* Al<sub>4</sub>AsTe<sub>3</sub> (I4/mmm): r²SCAN minimum optical phonon frequency ω<sub>min</sub> at the Γ point (imaginary modes negative) -85.21 cm^-1